Computed values

Crystal	Space group	System	Functional	Remark	Energy relative to the ferromagnetic start [meV per Co atom]
cubic Ta2Co6B (tantalum cobalt boride)	Fm-3m, #225	without spin polarization	DFT-LDA	doubtful: differences from other cells or methods may come from unequal k-meshes, smearings or other settings	0.00
tetragonal CoZr4N5 (cobalt zirconium nitride)	I4/m, #87	spins antiparallel between neighbouring (001) planes	HISS	doubtful: it includes the strain energy of another functional's geometry	39.41
orthorhombic K2CoTe2 (potassium cobalt telluride)	Ibam, #72	without spin polarization	r2SCAN meta-GGA	doubtful: it includes the strain energy of another functional's geometry	852.7
CoPt4	I4/mmm	no spin	DFT (PBEsol)	doubtful	308.7
ScCo2	Fd-3m	no spin	DFT-LDA	doubtful: it includes the strain energy of another functional's geometry	-16.07
Hf2Co6C	Fm-3m	no spin	DFT-LDA	doubtful: it includes the strain energy of another functional's geometry	3.75
monoclinic CoPd2 intermetallic	C2/m, #12	without spin polarization	HSE12s	doubtful: it includes the strain energy of another functional's geometry	3060
hexagonal tricobalt nitride (Co3N)	P6322, #182	without spin polarization	PBEsol+SOC	doubtful: it includes the strain energy of another functional's geometry	18.12